r2SCAN-D4/SMD//B3LYP-D4 with 12 explicit outer waters predicts that [HfF4(OH)2]2- + HF = [HfF5(OH)]2- + H2O (aqueous) (remark: not checked against measurements, and ωB97M-V/SMD's mean absolute error on binding constants is 1.8 log units) has a log10 of the equilibrium constant at 25 °C of 6.2.
PBE0-D3(BJ)/SMD//B3LYP-D4 with no outer waters predicts that [MoO4]²⁻(aq) + C2H4O2(aq) ⇌ [MoO3(C2H3O2)(OH)]²⁻(aq) (ligand, in any protonation state: acetate) (remark: not checked against measurements, and ωB97M-V/SMD's mean absolute error on binding constants is 8.1 log units) has a log10 of the equilibrium constant at 25 °C of -3.3.
PBE0-D3(BJ)/SMD//B3LYP-D4 with no outer waters gives the reaction [WO2(OH)2(H2O)2] + C6H6O2 ⇌ [WO(C6H4O2)(OH)2(H2O)] + 2 H2O in aqueous solution (ligand, in any protonation state: catecholate) (remark: not checked against measurements, and ωB97M-V/SMD's mean absolute error on binding constants is 8.1 log units) a log10 of the equilibrium constant at 25 °C of 4.3.
PBE0-D3(BJ)/SMD//B3LYP-D4 with no outer waters gives the reaction [Hf(OH)4(H2O)2] + C10H16N2O8 ⇌ [Hf(C10H12N2O8)(H2O)2] + 4 H2O in aqueous solution (ligand, in any protonation state: ethylenediaminetetraacetate) (remark: not checked against measurements, and ωB97M-V/SMD's mean absolute error on binding constants is 8.1 log units) a log10 of the equilibrium constant at 25 °C of 34.9.
ωB97M-V/C-PCM//B3LYP-D4 with no outer waters and a literature proton hydration energy predicts that Cl⁻ substitution at [WO2Cl(OH)3]²⁻ in water (consuming H⁺ and giving [WO2Cl2(OH)2]²⁻ + H2O) (remark: not checked against measurements, and ωB97M-V/SMD's mean absolute error on binding constants is 8.1 log units) has a log10 of the equilibrium constant at 25 °C of 8.1.
DLPNO-CCSD(T)/CBS//B3LYP-D4 plus ωB97M-V/SMD solvation with no outer waters predicts that [WO3(O2)]²⁻(aq) + H2O2(aq) ⇌ [WO(O2)2(OH)2]²⁻(aq) (ligand, in any protonation state: peroxide) (remark: not checked against measurements, and ωB97M-V/SMD's mean absolute error on binding constants is 8.1 log units) has a log10 of the equilibrium constant at 25 °C of 2.1.
ωB97M-V/SMD//B3LYP-D4 with 12 explicit outer waters plus a DLPNO-CCSD(T) correction found without them predicts that the substitution step from [SiO(OH)3]⁻ to [Si(H2SiO4)(OH)3]⁻ in water (H4SiO4 consumed, H2O released) (ligand, in any protonation state: silicate) (remark: not checked against measurements, and ωB97M-V/SMD's mean absolute error on binding constants is 1.8 log units) has a log10 of the equilibrium constant at 25 °C of 2.3.
ωB97M-V/C-PCM//B3LYP-D4 with no outer waters predicts that the substitution step from [TeO(HO2)2(OH)3]⁻ to [TeO(HO2)3(OH)2]⁻ in water (H2O2 consumed, H2O released) (ligand, in any protonation state: peroxide) (remark: not checked against measurements, and ωB97M-V/SMD's mean absolute error on binding constants is 8.1 log units) has a log10 of the equilibrium constant at 25 °C of -3.1.
ωB97M-V/SMD//B3LYP-D4 with 12 explicit outer waters plus a DLPNO-CCSD(T) correction found without them gives the complexation equilibrium VO2(H2O)4⁺ + H4SiO4 = VO(H3SiO4)(OH)(H2O)3⁺ + H2O in aqueous medium (ligand, in any protonation state: silicate) (remark: not checked against measurements, and ωB97M-V/SMD's mean absolute error on binding constants is 1.8 log units) a log10 of the equilibrium constant at 25 °C of -9.2.
ωB97M-V/SMD//B3LYP-D4 with 12 explicit outer waters gives the binding of NH3 to [MoO(OH)3(H2O)] in water to give [MoO(NH3)(OH)3(H2O)] (remark: not checked against measurements, and ωB97M-V/SMD's mean absolute error on binding constants is 1.8 log units) a log10 of the equilibrium constant at 25 °C of 4.1 and a standard Gibbs energy of reaction at 25 °C of -23.2 kJ/mol.
PBE0-D3(BJ)/SMD//B3LYP-D4 with 12 explicit outer waters predicts that the binding of C3H4O4 to [B(OH)3] in water to give [B(C3H3O4)(OH)2(H2O)] (ligand, in any protonation state: malonate) (remark: not checked against measurements, and ωB97M-V/SMD's mean absolute error on binding constants is 1.8 log units) has a log10 of the equilibrium constant at 25 °C of -4.4.
ωB97M-V/SMD//B3LYP-D4 with 12 explicit outer waters predicts that the reaction [Hf(OH)4(H2O)2] + C2H8O7P2 ⇌ [Hf(C2H5O7P2)(OH)(H2O)3] + 2 H2O in aqueous solution (ligand, in any protonation state: 1-hydroxyethane-1,1-diphosphonate) (remark: not checked against measurements, and ωB97M-V/SMD's mean absolute error on binding constants is 1.8 log units) has a log10 of the equilibrium constant at 25 °C of 16.9 and a standard Gibbs energy of reaction at 25 °C of -96.5 kJ/mol.
ωB97M-V/SMD//B3LYP-D4 with no outer waters predicts that the reaction [Hf(OH)4(H2O)2] + C2H6O2 ⇌ [Hf(C2H5O2)(OH)3(H2O)] + 2 H2O in aqueous solution (ligand, in any protonation state: ethylene glycol) (remark: not checked against measurements, and ωB97M-V/SMD's mean absolute error on binding constants is 8.1 log units) has a log10 of the equilibrium constant at 25 °C of 1.2 and a standard Gibbs energy of reaction at 25 °C of -7.0 kJ/mol.
ωB97M-V/C-PCM//B3LYP-D4 with no outer waters gives the aqueous equilibrium [Zr(OH)4(H2O)2] + C3H4O4 ⇌ [Zr(C3H2O4)(OH)2(H2O)3] + H2O (ligand, in any protonation state: malonate) (remark: not checked against measurements, and ωB97M-V/SMD's mean absolute error on binding constants is 8.1 log units) a log10 of the equilibrium constant at 25 °C of 7.3.
DLPNO-CCSD(T)/CBS//B3LYP-D4 plus ωB97M-V/SMD solvation with no outer waters predicts that the binding of HF to [WF5(OH)] in water to give [WF6(H2O)] (remark: not checked against measurements, and ωB97M-V/SMD's mean absolute error on binding constants is 8.1 log units) has a log10 of the equilibrium constant at 25 °C of -5.1.
r2SCAN-D4/SMD//B3LYP-D4 with 12 explicit outer waters predicts that the aqueous equilibrium [SnF(OH)3(H2O)2] + HF ⇌ [SnF2(OH)2(H2O)2] + H2O (remark: not checked against measurements, and ωB97M-V/SMD's mean absolute error on binding constants is 1.8 log units) has a log10 of the equilibrium constant at 25 °C of 4.9.
r2SCAN-D4/SMD//B3LYP-D4 with no outer waters gives the aqueous equilibrium [WO2(HPO4)(OH)2(H2O)]²⁻ + H3PO4 ⇌ [WO2(HPO4)(H2PO4)(OH)(H2O)]²⁻ + H2O (ligand, in any protonation state: phosphate) (remark: not checked against measurements, and ωB97M-V/SMD's mean absolute error on binding constants is 8.1 log units) a log10 of the equilibrium constant at 25 °C of 9.8.
ωB97M-V/C-PCM//B3LYP-D4 with no outer waters predicts that the conversion of [Si(H3SiO4)(OH)3] to [Si(H3SiO4)2(OH)2] in water with uptake of H4SiO4 and release of H2O (ligand, in any protonation state: silicate) (remark: not checked against measurements, and ωB97M-V/SMD's mean absolute error on binding constants is 8.1 log units) has a log10 of the equilibrium constant at 25 °C of 1.5.
ωB97M-V/SMD//B3LYP-D4 with 12 explicit outer waters predicts that the aqueous equilibrium [MoO4]²⁻ + H4SiO4 ⇌ [MoO3(H2SiO4)]²⁻ + H2O (ligand, in any protonation state: silicate) (remark: not checked against measurements, and ωB97M-V/SMD's mean absolute error on binding constants is 1.8 log units) has a log10 of the equilibrium constant at 25 °C of -4.0 and a standard Gibbs energy of reaction at 25 °C of 22.8 kJ/mol.
LC-ωPBE-D3(BJ)/SMD//B3LYP-D4 with no outer waters gives the reaction [Hf(OH)4(H2O)2] + C6H8O7 ⇌ [Hf(C6H5O7)(OH)(H2O)3] + 2 H2O in aqueous solution (ligand, in any protonation state: citrate) (remark: not checked against measurements, and ωB97M-V/SMD's mean absolute error on binding constants is 8.1 log units) a log10 of the equilibrium constant at 25 °C of 14.6.
ωB97M-V/SMD//B3LYP-D4 with no outer waters gives the aqueous equilibrium [Ge(OH)4] + HF ⇌ [GeF(OH)3(H2O)] (remark: not checked against measurements, and ωB97M-V/SMD's mean absolute error on binding constants is 8.1 log units) a log10 of the equilibrium constant at 25 °C of 2.9 and a standard Gibbs energy of reaction at 25 °C of -16.7 kJ/mol.
ωB97M-V/C-PCM//B3LYP-D4 with no outer waters gives the aqueous equilibrium [Sb(OH)4]⁻ + C6H6O2 ⇌ [Sb(C6H4O2)(OH)2]⁻ + 2 H2O (ligand, in any protonation state: catecholate) (remark: not checked against measurements, and ωB97M-V/SMD's mean absolute error on binding constants is 8.1 log units) a log10 of the equilibrium constant at 25 °C of 10.2.
DLPNO-CCSD(T)/CBS//B3LYP-D4 plus ωB97M-V/SMD solvation with no outer waters and a literature proton hydration energy gives the aqueous speciation reaction [Hf(OH)4(H2O)2] + Br⁻ + H⁺ = [HfBr(OH)3(H2O)2] + H2O (remark: not checked against measurements, and ωB97M-V/SMD's mean absolute error on binding constants is 8.1 log units) a log10 of the equilibrium constant at 25 °C of 8.2.
PBE0-D3(BJ)/SMD//B3LYP-D4 with 12 explicit outer waters predicts that the binding of C3H4O4 to [Zr(OH)4(H2O)2] in water to give [Zr(C3H2O4)(OH)2(H2O)4] (ligand, in any protonation state: malonate) (remark: not checked against measurements, and ωB97M-V/SMD's mean absolute error on binding constants is 1.8 log units) has a log10 of the equilibrium constant at 25 °C of 7.0.